Computed values

When La_Ba (14-fold site) in orthorhombic Ba5Au2Bi [No. 69] (substitution level 1/20) is calculated with PET-OMat-S (machine-learned potential), the ΔE_sub is 0.34 eV.